{"formula": "Sb₃AsTe₃", "sg": "Pm", "xc": "r²SCAN+D3(BJ)", "remark": "doubtful: it includes the strain energy of another functional's geometry", "formation enthalpy [eV atom⁻¹]": -0.04}
{"formula": "Ca₃Pd₂Au", "sg": "P4/mmm", "xc": "DFT (r2SCAN)", "formation enthalpy [eV atom⁻¹]": -0.73}
{"formula": "Pt₄Ni₃Ga", "sg": "I4/mmm", "xc": "PET-OMat-S (machine-learned potential)", "formation enthalpy [eV atom⁻¹]": -0.26}
{"formula": "HgZn₂STeSe", "sg": "Cm", "xc": "DFT (PBEsol)", "formation enthalpy [eV atom⁻¹]": -0.42}
{"formula": "RuPd₈", "sg": "I4/mmm", "xc": "PET-OMat-S (machine-learned potential)", "formation enthalpy [eV atom⁻¹]": 0.05}
{"formula": "YHfCu4", "sg": "P4/mmm", "xc": "r²SCAN+SOC", "formation enthalpy [eV atom⁻¹]": -0.14}
{"formula": "Cu₃NiTe₃Se", "sg": "R3m", "xc": "AM05", "formation enthalpy [eV atom⁻¹]": 0.10}
{"formula": "La₂NiS", "sg": "Cmcm", "xc": "DFT (PBEsol)", "formation enthalpy [eV atom⁻¹]": -1.22}
{"formula": "X1-lutetium monosilicate", "xc": "DFT (PBEsol)", "formation enthalpy [eV atom⁻¹]": -3.38}
{"formula": "TiFeAs", "sg": "P-62m", "xc": "MACE-MPA-0 (machine-learned potential)", "formation enthalpy [eV atom⁻¹]": -0.69}
{"formula": "SrY₃Pd₄", "sg": "Cm", "xc": "PET-MAD-S 1.6 (machine-learned potential)", "formation enthalpy [eV atom⁻¹]": -0.82}
{"formula": "ordered Sn₀.₅Si₀.₅O₂", "sg": "Cc", "xc": "DFT (PBEsol)", "formation enthalpy [eV atom⁻¹]": -2.10}